First-principles data

Formula, Symmetry, Case, Method, Remark, Result
titanium orthosilicate (TiSiO4), No. 216, -, MACE-MPA-0 (machine-learned potential), -, atomic volume 20.9 Å³ per atom
Hf2TiCN2, Imm2, +2.25% biaxial strain in the (001) plane, PBEsol, -, atomic volume 11.5 Å³ per atom
SrLi4Se2Br2, No. 123, under uniaxial strain of -1.5% in the [110] direction, PW91, -, calculated band gap 2.70 eV
Al2Pt2Co, No. 44, -, EAM (force field), -, atomic volume 14.5 Å³ per atom
CrTiC2, No. 166, "uniaxially strained by +3% along [11-20], zero transverse strain", PBE, doubtful, average nearest-neighbor distance ⟨d_NN⟩ 2.076 Å; shortest Cr–neighbor distance in the first coordination shell 2.056 Å; longest Cr bond length in the first coordination shell 2.093 Å
TiZrSn2O6, No. 99, -, PBE, -, harmonic average of the effective mass of holes over crystal directions 0.490 mₑ
AgIn, P-3m1, +1% biaxial strain in the (0001) plane, r2SCAN, "doubtful: the k-mesh, or the interpolation on it, may be too coarse", average DOS within approximately ±0.2 eV of the Fermi level 0.353 states/eV per atom; Fermi velocity averaged over the Fermi surface 9.830 10⁵ m/s
HgPbSeTe, No. 160, -, PET-MAD-S 1.6 (machine-learned potential), -, elastic constant C11 60.19 GPa; elastic constant C12 44.61 GPa; elastic constant C13 36.23 GPa; elastic constant C33 68.92 GPa; elastic constant C44 4.48 GPa
CuLaRbO3, No. 44, P = 4 GPa, PW91, -, atomic volume 15.3 Å³ per atom
AlGaIn2S6, No. 146, -, PBE, -, electron band mass 0.09 mₑ
Mo3WS4Se4, No. 8, under uniaxial strain of +3% in the [001] direction, PBE+D3(BJ), -, a 25.43 Å; cell length b 3.198 Å; cell length c 5.727 Å; mass density 6.685 g/cm³; average nearest-neighbor distance ⟨d_NN⟩ 2.448 Å; shortest W–neighbor distance in the first coordination shell 2.413 Å
Ga6AlScO12, No. 1, "+1.5% biaxial strain parallel to (001), zero out-of-plane strain", PET-MAD-S 1.6 (machine-learned potential), -, E(ε) − E(0) 5.718 meV atom⁻¹; average in-plane stress (tensile positive) 5.553 GPa